- hydroxylated rutile SnO2(110), with 4.7 terminal OH and 4.7 bridging OH per nm², after replacing 7.0 OH per nm² by F, surface area of 1.29 nm² per cell: RPBE//r2SCAN+rVV10 (remark: sensitive to the slab's thickness) E_vac(modified) − E_vac(unmodified), each relative to the potential deep in the slab 1.72 eV